Formula; Symmetry; Theory; Remark; Energy relative to the composition-weighted average of Sr2GaTaO6 and Ca2GaTaO6 in their I4/m forms [meV/atom]
TaGaCaSrO6; I-4, No. 82; LDA; doubtful: the cell and its end members may not have kept one structure; 4.180